Simulation summary

formula & space group & system & method & remark & result \\
\hline
Cu(100) surface carrying 7.9 adsorbed iodine atoms per nm², with no termination before adsorption & - & 1.01 nm² supercell & r2SCAN+rVV10 & a rebuilt layer, which a real surface needn't reach; this method missed its lab check on level shifts & electronic work function 5.07 eV; change in surface work function compared with the surface before modification 0.48 eV \\
In-Ga-Zn oxide (amorphous, 4:2:3 metal atomic ratio) & - & O atom (bonded to 1 In, 1 Ga and 1 Zn; 3.55 Å from the defect) at interstitial H (charge -1; as H on metal; nearest metals In at 1.7 Å, In at 2.4 Å, In at 3.1 Å, Zn at 3.3 Å and Zn at 3.6 Å) & r2SCAN meta-GGA & not checked against measurements; a learned potential made the glass; usually not the lowest form at this charge; without the cell's charged background, about 0.2 eV higher per unit of positive charge; with the core hole its sign may differ & ΔE$_{B}$(O 1s, initial state) with respect to the pristine-film O average -0.10 eV; initial-state contribution to the O 1s binding energy shift, referenced to the same atom with no defect present -0.15 eV \\
a-InGaZnO$_{4}$ (low density, 5.24 g/cc) & - & Ga atom (bonded to 4 O; 3.78 Å from the defect) at an O vacancy holding one H (charge -1; as H on metal; the missing O was bonded to 1 In and 2 Zn; nearest metals In at 1.7 Å, Zn at 1.8 Å, Zn at 1.9 Å, Zn at 2.5 Å and Zn at 3.2 Å) & LAK on r2SCAN geometries & such values missed their lab check; a learned potential made the glass; metals trap two of the electrons, and in HSE06 such forms are almost never as stable as charge +1 & gallium-71 quadrupolar coupling C_Q 14.2 MHz \\
bimolecular gas-phase addition step N$_{2}$H$_{4}$ + MoO$_{2}$Br$_{2}$ → MoO(NH$_{2}$NH)(OH)Br$_{2}$ & - & - & r2SCAN-D4//ωB97X-D3(BJ) & not checked against measurements & ΔH$_{r}$(T = 298 K) -50.3 kJ mol⁻¹ \\
MgO(100)-supported Mo_4 cluster (bare support) & - & unreacted on the surface & r2SCAN+rVV10 & this method missed its lab check; the heaped form may be barely stable, or a saddle & energy of the heaped or upright form less the flat-lying form 0.89 eV \\
O$_{2}$ adsorbed on germanium (100)-(2×1) with one OH and one H on every dimer, the OH groups lined up on the same side of the row & - & coverage 0.78 per nm², reacted: 2 of its O on 1 Ge, inserted into a surface bond, and in the surface 1 Ge-Ge bond opened & HSE06-D3//r2SCAN+rVV10 & not checked against measurements; other products may be lower & reactive adsorption energy relative to the gas-phase molecule (negative = exothermic) -1.35 eV \\
the reaction CH3C(C)CH3* → CH3C(C)CH2* + H* on Mo(110) & - & - & harmonic transition-state theory on RPBE//rev-vdW-DF2 & - & log10(k$_{f}$/s⁻¹) at 200 °C 7.6; log10(k$_{f}$/s⁻¹) at 300 °C 8.5; log10(k$_{f}$/s⁻¹) at 400 °C 9.1; base-10 logarithm of the per-site reverse rate constant in s⁻¹ at 300 °C and unit coverages 4.1 \\
3C-SiC & F-43m & Mn atom occupying a Si lattice site (MnSi), q = +1, S = 2/2, without phonon–carrier scattering, n$_{def}$ = 1×10²⁰ cm⁻³ & r2SCAN + T-matrix and Boltzmann transport & this method missed its lab check on dopants that give free carriers; the defect's scattering is probably a little low; leaves out scattering by the defect's spin or reorientation; may not be converged in the phonon mesh & κ$_{lat}$ at 300 K with the defect modeled as a pure force-constant perturbation 375 W m⁻¹ K⁻¹ \\
H$_{2}$ as a molecular interstitial in an amorphous oxide with cation composition Ga:Zn = 1:5 & - & averaged over sites bordering voids & DD-PBE0 + transition-state theory with r2SCAN prefactors & a learned potential made the glass; not checked against measurements & log10(Γ/s⁻¹) for H$_{2}$ site-to-site hopping via the lowest barrier, q = 0, T = 100 °C 1.0; log10(Γ/s⁻¹) for H$_{2}$ site-to-site hopping via the lowest barrier, q = 0, T = 250 °C 4.3; log10(Γ/s⁻¹) for H$_{2}$ site-to-site hopping via the lowest barrier, q = 0, T = 400 °C 6.0 \\
Si adatom on the Pt$_{2}$Si(110) surface terminated by Si atoms (bulk space group I4/mmm) & - & bulk-terminated, minimum-surface-energy termination & DFT (PBEsol) & not checked against measurements & effective formation energy, measured from the perfectly stoichiometric bulk crystal at 300 °C 1.64 eV \\
gas-phase fragmentation pathway [MnH]⁺ → [H]⁺ + Mn & - & - & ωB97M-V//ωB97X-D3(BJ) & not checked against measurements & 0 K dissociation energy 7.92 eV \\
H/Si(100)-(2×1) at one H per dimer atom & - & reaction Si-H* + SiH3Cl → Si-SiH3* + HCl, surface cell area 1.18 nm² & ωB97M-V//r2SCAN+rVV10 & not checked against measurements & E(adsorbed products) − E(separated reactants) 0.49 eV; ΔE, separated reactants → separated products 0.65 eV; energy of desorption of the volatile product 0.16 eV \\